DFT results

crystal & space group & case & functional & remark & result \\
\hline
tetragonal ZrTi$_{4}$N$_{5}$ & I4/m, no. 87 & [100] axis strained uniaxially by -2.4% & GFN1-xTB (tight binding) & - & energy relative to the unstrained cell 5.205 meV/atom; uniaxial stress, positive in tension -7.878 GPa \\
tetragonal GeSiO$_{4}$ & I-4, no. 82 & (001) biaxial strain, ε = +1.5% & PET-MAD-S 1.6 (machine-learned potential) & - & energy relative to the unstrained cell 0.816 meV/atom; mean in-plane stress, positive in tension 0.612 GPa \\
In3GaSe4 & P3m1 & -3% biaxial strain in the (0001) plane, other dimensions held & PET-OMat-S+D3(BJ) (machine-learned potential) & - & energy relative to the unstrained cell 15.60 meV/atom; mean in-plane stress, positive in tension -3.180 GPa \\
cubic C (carbon) & Fd-3m, no. 227 & (111) biaxial strain, ε = +0.5% & non-SCC DFTB (tight binding) & - & energy relative to the unstrained cell 1.189 meV/atom; mean in-plane stress, positive in tension 6.621 GPa \\
orthorhombic VTaGe$_{4}$ & Pmc2$_{1}$, no. 26 & [001] axis strained uniaxially by +1% & SevenNet-0 (machine-learned potential) & - & energy relative to the unstrained cell 0.491 meV/atom; uniaxial stress, positive in tension 0.996 GPa \\
SiGe & P-3m1 & +2.4% biaxial strain in the (0001) plane, other dimensions held & DFT (PBEsol) & - & energy relative to the unstrained cell 15.18 meV/atom; mean in-plane stress, positive in tension 4.425 GPa \\
orthorhombic Ru$_{2}$PAs & Pmc2$_{1}$, no. 26 & shear strain of +2.25% between the [010] and [001] directions & PET-MAD-S 1.6 (machine-learned potential) & - & energy relative to the unstrained cell 1.794 meV/atom; shear stress 1.706 GPa \\
hexagonal Co$_{2}$IrNiAs$_{2}$ & P-62m, no. 189 & (0001) biaxial strain, ε = +2% & MACE-MPA-0 (machine-learned potential) & doubtful: it relaxed to a cell whose proportions differ from the given one's by over 8% & energy relative to the unstrained cell 5.980 meV/atom; mean in-plane stress, positive in tension 3.184 GPa \\
beta-silicon nitride & P6$_{3}$/m, no. 176 & (10-10) biaxial strain, ε = -1% & SevenNet-0+D3(BJ) (machine-learned potential) & - & energy relative to the unstrained cell 2.969 meV/atom; mean in-plane stress, positive in tension -4.595 GPa \\
orthorhombic Pt$_{5}$PdGe$_{2}$Si & Amm2, no. 38 & uniaxial ε_[010] = +3%, ε$_{⊥}$ = 0 & PET-OMat-S (machine-learned potential) & - & energy relative to the unstrained cell 9.814 meV/atom; uniaxial stress, positive in tension 6.474 GPa \\
rhombohedral Hg$_{5}$S$_{3}$SeTe & R3m, no. 160 & (0001) biaxial strain, ε = -3% & PBE+D3 & - & energy relative to the unstrained cell 11.86 meV/atom; mean in-plane stress, positive in tension -2.193 GPa \\
hexagonal WC (tungsten carbide) & P6$_{3}$mc, no. 186 & (0001) biaxial strain, ε = +1% & DFT (PBEsol) & - & energy relative to the unstrained cell 1.298 meV/atom; mean in-plane stress, positive in tension 1.894 GPa \\
beta-Ag2Te & P21/c & +4.5% shear strain between [010] and [100] & DFT (r2SCAN) & - & energy relative to the unstrained cell 2.550 meV/atom; shear stress 0.788 GPa \\
orthorhombic ZnSiO$_{3}$ (zinc metasilicate) & Ibam, no. 72 & [100] axis strained uniaxially by +1.5% & PET-OMat-S (machine-learned potential) & - & energy relative to the unstrained cell 0.473 meV/atom; uniaxial stress, positive in tension 0.726 GPa \\
Nb2RuIrO8 & Cmmm & +3% uniaxial strain along [010] & SevenNet-0 (machine-learned potential) & - & energy relative to the unstrained cell 8.750 meV/atom; uniaxial stress, positive in tension 7.888 GPa \\
CsSnIBr$_{2}$ perovskite & P4/mmm, no. 123 & [110] axis strained uniaxially by +1% & DFT-LDA & - & energy relative to the unstrained cell 0.280 meV/atom; uniaxial stress, positive in tension 0.205 GPa \\